formula & symmetry & functional & calculated band-gap energy [eV] & experiment \\
\hline
Cu1 H1 Nb1 Si1 & P4/nmm & r2SCAN & 0.00 & - \\
K4CoO2F3 & P4/nmm & r2SCAN & 1.42 & - \\
La4 O7 Pd1 & C2/m & HSE06 & 2.19 & - \\
Ag2 S4 Si1 Sr1 & I-42m & HSE06 & 1.73 & band gap = 2.08 eV (tetragonal) \\